| Crystal | Symmetry | System | Theory | Result |
|---|---|---|---|---|
| GaBrI2 | C2/m | at 3 GPa | HSE06+D3 | largest I–ligand distance in the first coordination shell 2.468 angstrom; ΔV/V -23.39 % |
| Ca2Rh3Zn | R-3m | - | r2SCAN | cell parameter a 5.432 angstrom; cell parameter along the c axis 12.42 angstrom; density 7.131 g/cc; mean nearest-neighbor separation 2.739 angstrom |